Calculated properties

DFT (r2SCAN) predicts that the 60 In atoms in amorphous In-Zn oxide (In:Zn = 5:1) (defect-free, quenched sample 7) (remark: not checked against measurements; a learned potential made the glass) has a mean initial-state ΔEB(In 1s) for the 30 sites with In–O coordination number 5 (zero at the mean of all In sites) of 0.08 eV and a mean initial-state ΔEB(In 1s) for the 28 sites with In–O coordination number 6 (zero at the mean of all In sites) of -0.09 eV.
DFT (r2SCAN) gives the 12 In atoms in amorphous In-Zn-O with In:Zn = 1:5 (defect-free, quenched sample 4) (remark: not checked against measurements; a learned potential made the glass) a mean initial-state ΔEB(In 1s) for the 10 sites with In–O coordination number 5 (zero at the mean of all In sites) of 0.05 eV.